At the DFT-PBEsol level, the band of the O-H stretch of weakly hydrogen-bonded OH bonded to Si (the lower in wavenumber of 2 such; one mode per cell) at the reacting site after the step Hf-O-H* + HfCl4 → Hf-O-HfCl3* + HCl (earlier: HfCl4 binds at O-H and loses Cl as HCl, then H2O replaces the grafted group's Cl with OH, releasing HCl (three times)) on hydroxylated α-cristobalite SiO₂(101) (single silanols, 4.9 OH/nm²) (slab model with a cell area of 1.6 nm²) (remark: such values missed their lab check in r2SCAN+rVV10; the product may have lower forms) shows a harmonic wavenumber of 3403 cm-1.
At the r²SCAN+rVV10 level, the band of the scissor of NH2 bonded to Si (5 modes per cell) at the reacting site before the step N-H* + Hf(NMe2)4 → N-Hf(NMe2)3* + HNMe2 on β-Si₃N₄(0001) surface terminated with 6.0 NH₂ and 6.0 NH per nm² (slab model with a cell area of 1.5 nm²) (remark: such values missed their lab check in r2SCAN+rVV10) shows a harmonic wavenumber (intensity-weighted mean) of 1531 cm-1 and a harmonic wavenumber with D in place of H of 1147 cm-1.
According to rev-vdW-DF2, the band of the Ge-H stretch of GeH bonded to Ge and two Si (one mode per cell) at the reacting site after the step Si2H6(g) → Si2H5* + H* (at two bonded surface atoms (bare Ge and bare Ge)) on otherwise H-covered Si(110) (1.3 nm² cell) (remark: the product may have lower forms) has a harmonic wavenumber of 1967 cm-1.
According to HSE06 at r²SCAN's lattice, the Hᵢ–Hf_Zr pair in monoclinic ZrO₂ (space group P2₁/c) (charge -1, C1 symmetry, local vibrational mode: the highest of 3) has a harmonic wavenumber of 1430 cm-1.
According to ωB97X-D3(BJ), gaseous CoFCl2⁻ (quartet, anion of: dichlorofluorocobalt) has a harmonic wavenumber (mode 1 of 6 in ascending order) of 95 cm-1, a harmonic wavenumber (mode 2 of 6 in ascending order) of 117 cm-1, a harmonic wavenumber (mode 3 of 6 in ascending order) of 126 cm-1, a harmonic wavenumber (mode 4 of 6 in ascending order) of 308 cm-1, a harmonic wavenumber (mode 5 of 6 in ascending order) of 356 cm-1 and a harmonic wavenumber (mode 6 of 6 in ascending order) of 553 cm-1.
According to DFT-PBEsol, the band of the antisymmetric P-H stretch of PH2 bonded to Ge (one mode per cell) at the reacting site after the step PH3(g) → PH2* + H* (at two bonded surface atoms (bare Ge and bare Ge)) on Ge(110) covered with hydrogen except at the reacting site (slab model with a cell area of 1.4 nm²) (remark: the product may have lower forms) has a harmonic wavenumber of 2272 cm-1.
At the DFT-PBEsol level, the band of the bend of OH bonded to three Mg and Mo (the higher in wavenumber of 2 such; one mode per cell) at the reacting site after the step O-H* + MoO2Cl2 → O-MoO2Cl* + HCl on hydroxylated MgO(111), with 13.1 bridging OH per nm² (slab model with a cell area of 0.9 nm²) (remark: such values missed their lab check in r2SCAN+rVV10; the product may have lower forms) shows a harmonic wavenumber of 816 cm-1.
According to PBEsol at r²SCAN's lattice, the Nᵢ–Nᵢ pair in baddeleyite-type HfO₂ (charge +4, Ci symmetry, local vibrational mode: the 3rd highest of 5, shared by the defect's N and N) (remark: its lab check passed, but had no case like this) has a harmonic wavenumber of 869 cm-1.
According to ωB97X-D3(BJ), gaseous CdI2⁻ (doublet, anion of: cadmium diiodide) has a harmonic wavenumber (mode 1 of 3 in ascending order) of 36 cm-1, a harmonic wavenumber (mode 2 of 3 in ascending order) of 139 cm-1 and a harmonic wavenumber (mode 3 of 3 in ascending order) of 166 cm-1.
At the PBEsol at r²SCAN's lattice level, the Hᵢ–B_Al pair in AlN (charge -1, Cs symmetry, local vibrational mode: the 3rd highest of 5, a bend or wag of H across its bond to B) shows a harmonic wavenumber of 1418 cm-1.
According to DFT-PBEsol, the band of the umbrella of CH3 bonded to C (3 modes per cell) at the reacting site after the step AsH2C(CH3)3(g) → AsHC(CH3)3* + H* (at two bonded surface atoms (bare Al and bare As)) on clean AlAs(110) (1.4 nm² cell) (remark: the product may have lower forms) has a harmonic wavenumber (intensity-weighted mean) of 1321 cm-1.
According to PBEsol at r²SCAN's lattice, the Hᵢ–Sn_Ge pair in zinc-blende Si₀.₅Ge₀.₅ (an ordered alloy, charge -1, C3v symmetry, local vibrational mode: the 3rd highest of 4, mostly of atoms other than the defect's H, degenerate) (remark: the cell may be too small) has a harmonic wavenumber (64-site cell, one k-point) of 415 cm-1.
At the DFT-PBEsol level, the W_Mo–O_S pair in 2H-MoS₂ (2H polytype, at the measured lattice, charge 0, Cs symmetry, local vibrational mode: the highest of 3) shows a harmonic wavenumber of 545 cm-1.
At the PBEsol at r²SCAN's lattice level, the N_O–Ge_Y pair in bixbyite Y₂O₃ (charge +4, C1 symmetry, local vibrational mode: the highest of 4 found about its light atoms) (remark: its lab check passed, but had no case like this) shows a harmonic wavenumber of 918 cm-1.
At the HSE06 at r²SCAN's lattice level, Mg_Si in 4H-SiC (4H polytype, charge -2, C3v symmetry, local vibrational mode: the 3rd highest of 4, mostly of atoms other than the defect's Mg, degenerate, in a phonon gap) (remark: its lab check passed, but had no case like this) shows a harmonic wavenumber of 701 cm-1.
At the ωB97X-D3(BJ) level, gaseous HfOF⁺ (singlet, cation of: fluorooxohafnium) shows a harmonic wavenumber (mode 1 of 3 in ascending order) of 244 cm-1, a harmonic wavenumber (mode 2 of 3 in ascending order) of 705 cm-1 and a harmonic wavenumber (mode 3 of 3 in ascending order) of 1040 cm-1.
According to DFT-r2SCAN, the Hᵢ–V_Se pair in ZnSe (charge +1, C2v symmetry, local vibrational mode: the 2nd highest of 3, a bend or wag of H across its bonds to Zn and Zn) has a harmonic wavenumber of 771 cm-1, a harmonic wavenumber (64-site cell, one k-point) of 782 cm-1 and a harmonic wavenumber (D in place of the defect's H) of 549 cm-1.
According to RPBE at r²SCAN's lattice, Fᵢ in GaN (charge -1, C3v symmetry, local vibrational mode: the 2nd highest of 4 found about its light atoms, mostly of atoms other than the defect's F, 2-fold degenerate) (remark: further local modes may be missing) has a harmonic wavenumber of 788 cm-1.
According to DFT-PBEsol, the band of the bend of CH bonded to three C (mixed with the motion of the slab's own bonds; 8 modes per cell) at the reacting site before the step C-H* + SiMe3(NMe2) → C-SiMe3* + HNMe2 on H-terminated diamond(111) (one H per surface C atom) (slab model with a cell area of 0.9 nm²) has a harmonic wavenumber (intensity-weighted mean) of 1201 cm-1.
At the ωB97X-D3(BJ) level, gaseous Mg(NH2)⁺ (singlet, cation of: amidomagnesium) shows a harmonic wavenumber (mode 1 of 6 in ascending order) of 114 cm-1, a harmonic wavenumber (mode 2 of 6 in ascending order) of 612 cm-1, a harmonic wavenumber (mode 3 of 6 in ascending order) of 793 cm-1, a harmonic wavenumber (mode 4 of 6 in ascending order) of 1539 cm-1, a harmonic wavenumber (mode 5 of 6 in ascending order) of 3594 cm-1 and a harmonic wavenumber (mode 6 of 6 in ascending order) of 3680 cm-1.
At the HSE06-D3(BJ) level, the band of the O-H stretch of OH bonded to two Al (the higher in wavenumber of 2 such; 3 modes per cell) at the reacting site before the step O-H* + SiMe3Cl → O-SiMe3* + HCl on hydroxyl-terminated α-Al₂O₃(0001) (15.3 μ-OH/nm²) (slab model with a cell area of 1.4 nm²) (remark: such values missed their lab check in r2SCAN+rVV10) shows a harmonic wavenumber (intensity-weighted mean) of 3936 cm-1.
According to DFT-r2SCAN, P on O's site in bixbyite In2O3 (space group Ia-3) (charge +1, C1 symmetry, local vibrational mode: the only one, mainly a stretch of O-P) (remark: its lab check passed, but had no case like this) has a harmonic wavenumber of 745 cm-1 and a harmonic wavenumber (¹⁸O in place of ¹⁶O at an O 1.70 Å from the defect's P) of 718 cm-1.
At the DFT-r2SCAN level, the V_In–Si_In pair in InP (charge -2, Cs symmetry, local vibrational mode: the 5th highest of 6 found about its light atoms, in a phonon gap) (remark: its lab check passed, but had no case like this; further local modes may be missing) shows a harmonic wavenumber of 204 cm-1 and a harmonic wavenumber (³⁰Si in place of ²⁸Si at the defect's Si) of 202 cm-1.
According to r²SCAN+rVV10, the band of the symmetric C-H stretch of CH3 bonded to C (one mode per cell) at the reacting site after the step EtSH → SEt* + H* (EtSH dissociates at a bond to H) on clean Mo(110) surface (slab model with a cell area of 1.1 nm²) (remark: such values missed their lab check in r2SCAN+rVV10; the product may have lower forms) has a harmonic wavenumber of 3013 cm-1, an anharmonic wavenumber (Morse estimate) of 2884 cm-1 and a harmonic wavenumber with D in place of H of 2164 cm-1.